Compound & Space group & Case & Theory & Remark & Specific surface energy [J m-2] \\
\hline
W3B2 & P4/mbm & (301) surface & r2SCAN meta-GGA & - & 3.15 \\
Nb₃As (210) surface & P4₂/n & - & r2SCAN meta-GGA & perhaps lowered by a distortion & 2.05 \\
LaRh₆Ge₄ (101̄0) surface & P6̄m2 & - & r2SCAN meta-GGA & - & 1.85 \\
Ti₇Ni₆ (011̄2) surface & R3̄m & - & r2SCAN meta-GGA & - & 2.27 \\
Ti₄Mn₃Pt (112) surface & Pmmm & - & r2SCAN meta-GGA & - & 1.94 \\
Na₂ZrTeO₆ (001) surface & P2₁/c & - & r2SCAN meta-GGA & may be polar & 1.62 \\
CaLaMnNbO₆ (001) surface & Pc & - & r²SCAN+U & - & 1.16 \\
Ba2AuBi & Fm-3m & (110) surface & r²SCAN+rVV10 & - & 0.60 \\
CdAl4P4Se & Cm & (010) surface & r2SCAN meta-GGA & - & 0.87 \\
Sc₅O₇ (203̄) surface & C2/m & - & r2SCAN meta-GGA & - & 1.13 \\
CaPtAl (112) surface & Pnma & - & r2SCAN meta-GGA & - & 1.05 \\
Ag₆Au₇ (112̄6) surface & R3̄m & - & r2SCAN meta-GGA & perhaps lowered by a distortion & 0.82 \\
copper(II) metavanadate (CuV₂O₆) & P1̄ & (011̄) facet & r²SCAN+U & - & 0.52 \\
ZrZn & Pm-3m & (100) surface & r2SCAN meta-GGA & - & 1.99 \\
ScSbTe (210) surface & Pnma & - & r2SCAN meta-GGA & - & 0.53 \\
CaIn2P2 & P63/mmc & (10-10) surface & r²SCAN+rVV10 & - & 0.89 \\
germanium(II) telluride (GeTe) & Cmcm & (010) facet & r²SCAN+D4 & - & 0.14 \\
alpha-aluminium trifluoride (101̄4) surface & - & - & r2SCAN meta-GGA & - & 1.17 \\
Nb₂VC₂ (201̄) surface & C2/m & - & r2SCAN meta-GGA & - & 2.07 \\
ordered Sb₂Te₁.₅Se₁.₅ (101̄7) surface & R3m & - & r²SCAN+D4 & - & 0.37 \\
Li₃AgS₂ (011) surface & Ibam & - & r2SCAN meta-GGA & - & 0.60 \\
CsCdAsO₄ (011) surface & P2₁/m & - & r2SCAN meta-GGA & - & 0.31 \\
BiRhO3 & Pnma & (001) surface & r²SCAN+rVV10 & - & 1.35 \\
Zn₂Sn₂AsP₃ (010) surface & C2 & - & r2SCAN meta-GGA & - & 0.87 \\